{"compound": "cyclo[CH(SiI2)CHCHCHCH] adsorbed on Si-terminated IrSi(011) (axes b < a < c)", "method": "RPBE//rev-vdW-DF2", "remark": "the same calculation in rev-vdW-DF2 missed its lab check; some starts fell apart, so it may be short-lived", "formation energy with HI(g), SiH4(g), CH4(g) and H2(g) as reference species [eV]": 4.21}
{"compound": "interstitial B at the Σ3 (112)[1-10] symmetric tilt grain boundary in L12 Al3Sc", "system": "area per solute atom of 1.64 nm²", "method": "PBEsol", "remark": "not checked against measurements", "ΔE_seg for the preferred segregation site, vs an interstitial site in bulk Al3Sc (<0 = bound) [eV]": -1.16}
{"compound": "magnesium oxide (MgO)", "system": "Zn_i defect, q = +2, n_def = 1 × 10²⁰ cm⁻³, no scattering by free carriers", "method": "HSE06 (partly with r2SCAN force constants) + T-matrix and Boltzmann transport", "remark": "the same calculation in r2SCAN missed its lab check on dopants that give free carriers; the defect's scattering is probably a little low", "phonon thermal conductivity at 200 K [W m-1 K-1]": 41.5, "phonon thermal conductivity at 400 K [W m-1 K-1]": 25.4, "phonon thermal conductivity at 600 K [W m-1 K-1]": 18.0}
{"compound": "CH3C(CH2)NC(CH3)NCCH2 adsorbed on Ni-terminated δ-Ni2Si(100) (axes b < a < c)", "method": "rev-vdW-DF2", "remark": "this method missed its lab check on binding energies", "ΔG_ads (harmonic approximation, 200 °C, 10 Pa) [eV]": -1.85, "ΔG_ads (harmonic approximation, 300 °C, 10 Pa) [eV]": -1.49, "ΔG_ads (harmonic approximation, 400 °C, 10 Pa) [eV]": -1.14}
{"compound": "ScF3(100) at its fivefold site", "system": "ligand transfer F* + BCl3 → Cl* + BFCl2, which hands Cl to a top Sc atom (originally bonded to 5 F), in-plane supercell area: 1.62 nm2", "method": "RPBE//r2SCAN+rVV10", "remark": "r2SCAN+rVV10 missed its lab check on barriers; a higher saddle may lie on the way; a lower path may exist; the saddle covers only a later part of the step", "ETS relative to the separated reactants [eV]": 0.26}
{"compound": "amorphous 1:1:2 indium-gallium-zinc oxide", "system": "O atom (bonded to 1 In and 3 Zn; 3.09 Å from the defect) at an O vacancy holding two H (charge +2; as one H on metal and a hydroxyl; the missing O was bonded to 1 In and 3 Zn; nearest metals Zn at 2.0 Å, Zn at 2.0 Å, In at 2.1 Å, Zn at 2.4 Å and Zn at 3.6 Å)", "method": "HSE06 on r2SCAN geometries", "remark": "such values missed their lab check; a learned potential made the glass", "¹⁷O quadrupole coupling constant (C_Q) [MHz]": 1.70}
{"compound": "CCN* dissociation into CN* and C* on Ru(10-15)", "method": "harmonic transition-state theory on RPBE//rev-vdW-DF2", "log10 k_fwd (s⁻¹) at 200 °C": 2.5, "log10 k_fwd (s⁻¹) at 300 °C": 4.3, "log10 k_fwd (s⁻¹) at 400 °C": 5.6, "log10 of the reverse rate constant in s⁻¹ at 300 °C, per site at unit coverages": -1.7}
{"compound": "bulk wurtzite AlN", "system": "stress-free", "method": "HSE06 on r2SCAN+rVV10 geometries", "remark": "not checked against measurements", "computed band gap [eV]": 5.67}
{"compound": "methylated amorphous SiO2 (a model of SiOCH), with 2.8 Si-CH3 and 1.4 OH per nm²", "system": "bis(ethylcyclopentadienyl)ruthenium adsorbed on a full inhibitor layer of bis(dimethylamino)dimethylsilane (bound by SiMe2(NMe2)2 + H* → SiC4H12N* + C2H7N; 0.7 per nm²), 1.45 nm² cell", "method": "ωB97M-V//r2SCAN+rVV10", "remark": "not checked against measurements; one patch of a glass that a learned potential made; the slab may have a lower form", "E_ads of the molecule (negative = bound) [eV]": -0.88}
{"compound": "decomposition of adsorbed Al(CH3)I to adsorbed AlI and adsorbed CH3 on the Mo(111) surface", "method": "harmonic transition-state theory on optB88-vdW//rev-vdW-DF2", "remark": "the same calculation in rev-vdW-DF2 missed its lab check on barriers", "log10 k_fwd (s⁻¹) at 200 °C": 10.0, "log10 k_fwd (s⁻¹) at 300 °C": 10.6, "log10 k_fwd (s⁻¹) at 400 °C": 11.1, "log10 of the reverse rate constant in s⁻¹ at 300 °C, per site at unit coverages": 9.9}
{"compound": "substitutional I at the Ta site 4.0 Å below the Al-terminated Al3Ta(110) surface", "system": "I moves off-site on relaxation", "method": "r2SCAN+rVV10 on rescaled rev-vdW-DF2 geometries", "remark": "the same calculation in rev-vdW-DF2 missed its lab check on pure metals; a host atom moved far off its site", "I_Ta defect formation energy with chemical potentials fixed by gas-phase HI minus ½ H2 for I and the elemental solid for Ta [eV]": 5.08}
{"compound": "bare Cu(111) versus methylated amorphous SiO2 (a model of SiOCH), with 2.8 Si-CH3 and 1.4 OH per nm²", "system": "initial uptake of bis(ethylcyclopentadienyl)ruthenium after the inhibitor 3-hexyne (100 Pa; a layer with a one-molecule gap in each cell wherever it stays), precursor at 10 Pa", "method": "transition-state theory on optB88-vdW//r2SCAN+rVV10 (no better than guessing on published processes)", "remark": "r2SCAN+rVV10 missed its lab check on sticking probabilities; first steps on ideal surfaces, not a film's selectivity; one patch of a glass that a learned potential made; the limits are for a further step that takes 1 s or no time; the slab may have a lower form; this approach missed its lab check on selectivity; uptake on Cu(111) is rough; uptake on SiOCH may be too high", "log10 uptake-rate ratio, Cu(111) over SiOCH, at 150 °C (lower bound)": 9.4, "log10 uptake-rate ratio, Cu(111) over SiOCH, at 250 °C (lower bound)": 9.8, "log10 uptake-rate ratio, Cu(111) over SiOCH, at 350 °C (lower bound)": 7.6, "upper bound for the uptake rate on Cu(111) relative to that on SiOCH, as log10, at 150 °C": 18.1, "upper bound for the uptake rate on Cu(111) relative to that on SiOCH, as log10, at 250 °C": 13.2, "upper bound for the uptake rate on Cu(111) relative to that on SiOCH, as log10, at 350 °C": 10.4}
{"compound": "unsupported ultrathin film of rutile-phase TiO2 (P42/mnm) consisting of 5 cation planes parallel to (100)", "system": "no adsorbates", "method": "r2SCAN on r2SCAN+rVV10 geometries", "remark": "not checked against measurements", "surface energy γ (mean of both faces) [J/m^2]": 0.95, "absolute difference in E_vac between the top and bottom surfaces [eV]": 0.00}
{"compound": "cubic zinc-blende GaN with 16.7% of the cations substituted by Zn and 16.7% by Zr", "system": "zero pressure, one Ga32Zn8Zr8N48 SQS", "method": "r2SCAN+rVV10", "effective coordination number of gallium": 4.0, "mean interatomic distance from Ga to its bonded neighbors [Å]": 1.953, "effective coordination number of zirconium": 4.0, "mean interatomic distance from Zr to its bonded neighbors [Å]": 2.062, "effective coordination number of zinc": 3.9, "mean interatomic distance from Zn to its bonded neighbors [Å]": 2.035}
{"compound": "wurtzite AlN with Zn on 16.7% of the cation sites and Ti on 16.7% of the cation sites", "system": "(0001) film at -2% biaxial strain, one quasi-random Al32Zn8Ti8N48 cell", "method": "r2SCAN+rVV10", "mean Z*⊥(Al), perpendicular to c [e]": 2.67, "mean c-axis Born effective charge of Al [e]": 2.78, "mean Z*⊥(Zn), perpendicular to c [e]": 1.78, "mean c-axis Born effective charge of Zn [e]": 1.98, "mean Z*⊥(Ti), perpendicular to c [e]": 3.56, "mean c-axis Born effective charge of Ti [e]": 3.76}
{"compound": "the reaction Ti(CH3CH(CH3)O)2* → Ti(CH3CH(CH3)O)(CH3C(CH3)O)* + H* on Si-terminated C49-TiSi2(021) (axes a < c < b)", "method": "r2SCAN+rVV10//rev-vdW-DF2", "remark": "the same calculation in rev-vdW-DF2 missed its lab check; the surface itself rearranges; the barrier may be too low, as DFT didn't follow the whole path; the saddle is mainly another motion than the bond's breaking", "activation energy from the adsorbed reactant [eV]": 1.22}
{"compound": "β-Si3N4", "space_group": "P63/m", "system": "Bi on Si's site, net spin 1 μB at charge 0 and 0 μB at charge -1, in a metastable form at charge 0", "method": "HSE06 + one-dimensional multiphonon theory", "remark": "it has rearranged away from the named sites; one charge is never the lowest (negative U); from an extrapolated curve; other routes probably dominate; near or past the s-wave limit, so it only shows fast capture; such values missed their lab check badly, and real capture can be far faster", "hole capture cross-section σp at 300 K via direct multiphonon emission, defect charge q = -1 before capture [cm²]": 3.1e-15, "hole capture cross-section σp at 150 K via direct multiphonon emission, defect charge q = -1 before capture [cm²]": 5.2e-15, "hole capture cross-section σp at 450 K via direct multiphonon emission, defect charge q = -1 before capture [cm²]": 2.9e-15, "Cp (300 K, direct multiphonon capture, defect charge q = -1 before capture) [cm³/s]": 3.6e-08, "activation energy of the hole capture cross section near 300 K for charge state -1 [eV]": -0.01}
{"compound": "Si(100)-(2×1), with one Cl on each dimer atom", "system": "etch step (*Ge)(*Si)(*SiCl)SiCl + HCl(g) → (*Si)(*SiCl)SiCl2 + *GeH (HCl breaking the Si-Ge back bond; Ge in place of one of the site's Si neighbours), 1.18 nm² cell", "method": "r2SCAN+rVV10", "bond length d_Si–Cl in the product for the bond formed in the reaction [Å]": 2.06, "bond length d_Ge–H in the product for the bond formed in the reaction [Å]": 1.55}
{"compound": "gas-phase dissociative electron attachment e⁻ + Ti(NMe2)2 → Ti(NMe2)⁻ + NMe2", "method": "PBE0-D3(BJ)//ωB97X-D3(BJ)", "remark": "not checked against measurements", "0 K thermochemical threshold energy [eV]": 2.86}
{"compound": "m-hafnium oxide", "system": "S_O defect, on O bonded to 3 Hf at 2.08 Å on average, magnetization 0 μB per cell at charge +8 and 1 μB per cell at charge +7", "method": "DD-r2SCAN + one-dimensional multiphonon theory with HSE06 coupling", "remark": "it has rearranged away from the named sites; the same atoms are lower as another defect; one charge is never the lowest (negative U); an unsure charge correction; the carrier changes its orbital on the way; one vibration describes it poorly; from an extrapolated curve; near or past the s-wave limit, so it only shows fast capture; such values missed their lab check badly, and real capture can be far faster", "electron-capture cross section of the +8 charge state at 300 K, direct multiphonon process [cm²]": 2.8e-13}
{"compound": "amorphous-phase Ga2O3", "system": "Ga atom (neighbours O at 1.93, 1.94, 2.00 and 2.05 Å; H at 1.65 Å; nearest metal Ga at 2.96 Å; 1.65 Å from the defect) at an O vacancy holding one H (charge +1; as H on metal; the missing O was bonded to 3 Ga; nearest metals Ga at 1.7 Å, Ga at 1.8 Å, Ga at 2.4 Å, Ga at 3.0 Å and Ga at 3.1 Å)", "method": "LAK on r2SCAN geometries", "remark": "such values missed their lab check; a learned potential made the glass; includes a lasting rearrangement of the glass", "⁷¹Ga quadrupolar coupling constant C_Q [MHz]": 27.7, "asymmetry ηQ of the quadrupole coupling tensor": 0.40}
{"compound": "lone Pb atom on a substrate-free pristine InSe single layer", "system": "at the top of the penetration barrier", "method": "r2SCAN+rVV10", "atom–sheet distance, measured from the sheet's mid-plane [Å]": 0.45, "QB(Pb) [e]": 0.31, "Hirshfeld spin moment of Pb [μB]": 0.00, "total spin magnetic moment [μB]": 0, "shortest Pb-In distance [Å]": 2.73, "shortest Pb-Se distance [Å]": 2.78}
{"compound": "amorphous 1:1:4 indium-gallium-zinc oxide", "system": "Zn atom (bonded to 4 O; 3.73 Å from the defect) (the higher in coupling of 2 such) at an O vacancy holding one H (charge +1; as H on metal; the missing O was bonded to 4 Zn; nearest metals Zn at 2.0 Å, Zn at 2.0 Å, Zn at 2.0 Å, Zn at 3.0 Å and Zn at 3.4 Å)", "method": "r²SCAN", "remark": "such values missed their lab check; a learned potential made the glass", "⁶⁷Zn C_Q [MHz]": 17.1, "asymmetry ηQ of the quadrupole coupling tensor": 0.52}
{"compound": "amorphous In-Ga-Zn oxide (In:Ga:Zn = 1:3:2)", "system": "O atom (neighbours Ga at 1.89 Å (which has 3 O), Zn at 2.02 Å (4 O), Zn at 2.04 Å (4 O), In at 2.26 Å (6 O); 2.75 Å from the defect) at interstitial H (charge -1; as H on metal; nearest metals Ga at 1.6 Å, Ga at 2.5 Å, Zn at 2.8 Å, Zn at 2.9 Å and Zn at 3.4 Å)", "method": "r²SCAN", "remark": "such values missed their lab check; a learned potential made the glass; usually not the lowest form at this charge; includes a lasting rearrangement of the glass; the sign means little, as η is near 1", "¹⁷O quadrupole coupling constant (C_Q) [MHz]": 2.76, "asymmetry ηQ of the quadrupole coupling tensor": 0.87}
{"compound": "the gas-phase ion-pair formation e⁻ + BuPO3H2 → CH3CH2CH2CH2PO2OH⁺ (rearranged) + H⁻ + e⁻", "system": "parent molecule: butylphosphonic acid", "method": "B2GP-PLYP-D3(BJ)//ωB97X-D3(BJ)", "remark": "not checked against measurements", "0 K thermochemical threshold energy [eV]": 11.60}
{"compound": "amorphous 2:1:1 indium-gallium-zinc oxide", "system": "Zn atom (bonded to 3 O; to 4 O without the defect; 1.80 Å from the defect) at an O vacancy (charge 0; the missing O was bonded to 1 In, 1 Ga and 2 Zn; nearest metals In at 1.5 Å, Ga at 1.8 Å, Zn at 1.8 Å, Zn at 2.8 Å and Ga at 3.7 Å)", "method": "HSE06 on r2SCAN geometries", "remark": "such values missed their lab check; a learned potential made the glass", "⁶⁷Zn C_Q [MHz]": -18.8}
{"compound": "amorphous InGaZnO4 quenched at 270 K/ps", "system": "Ga atom (bonded to 5 O; 3.88 Å from the defect) at an O vacancy holding two H (charge 0; as two H on metals; the missing O was bonded to 3 Zn; nearest metals Zn at 1.6 Å, Zn at 2.1 Å, Zn at 2.3 Å, Zn at 3.1 Å and In at 3.7 Å)", "method": "r²SCAN", "remark": "not checked against measurements; a learned potential made the glass; with the core hole its sign may differ", "Ga 1s BE shift (initial state only) vs. mean Ga BE of the defect-free film [eV]": 0.10, "initial-state gallium 1s core-electron binding energy minus that of the same atom without the defect [eV]": -0.04}
{"compound": "octafluorocyclobutane adsorbed on bare Si0.5Ge0.5(100), with buckled dimers (p(2×2))", "system": "molecularly adsorbed at 0.82 per nm²", "method": "r2SCAN+rVV10", "remark": "this method missed its lab check; one random arrangement of the alloy", "binding energy to the surface (negative if bound) [eV]": -0.42}
{"compound": "bare Pt(111)", "system": "one impact of a neutral 4 eV Xe atom, incident at 45° from the normal, on a line that passes 0.94 Å from Pt at the top and 1.90 Å from Pt at the top, slab at 0 K, at the moment of the greatest force on the projectile", "method": "r2SCAN molecular dynamics", "remark": "one trajectory, not a mean", "net force on the projectile [eV/Å]": 4.9, "internuclear distance between the projectile and the closest Pt atom [Å]": 2.37, "instantaneous penetration depth of the projectile from the topmost host atom (negative above it) [Å]": -2.21}
{"compound": "amorphous 5:1:6 indium-gallium-zinc oxide", "system": "Zn atom (bonded to 4 O; 3.93 Å from the defect) at an O vacancy (charge 0; the missing O was bonded to 1 In, 1 Ga and 1 Zn; nearest metals Ga at 1.5 Å, Zn at 1.7 Å, In at 2.4 Å, Zn at 3.2 Å and In at 3.7 Å)", "method": "LAK on r2SCAN geometries", "remark": "such values missed their lab check; a learned potential made the glass", "⁶⁷Zn C_Q [MHz]": 35.1}
{"compound": "gas-phase dissociation V(NMe2)⁺ → V⁺ + NMe2", "method": "ωB97M-V//ωB97X-D3(BJ)", "remark": "not checked against measurements; unsure, as CCSD(T) disagrees", "fragmentation energy at 0 K [eV]": 3.33}
{"compound": "reaction Co(iPr-dad)2* → Co(CH3CH(CH3)NCHCNCH(CH3)CH3)(iPr-dad)* + H* on Si-terminated CoSi2(111)", "system": "iPr-dad: 1,4-diisopropyl-1,4-diazabutadiene", "method": "harmonic transition-state theory on r2SCAN+rVV10//rev-vdW-DF2", "remark": "the same calculation in rev-vdW-DF2 missed its lab check on barriers", "log10 k_fwd (s⁻¹) at 200 °C": 5.4, "log10 k_fwd (s⁻¹) at 300 °C": 6.7, "log10 k_fwd (s⁻¹) at 400 °C": 7.6, "log10 of the fraction of gas-phase collisions with the surface that lead to reaction at 300 °C": -1.7}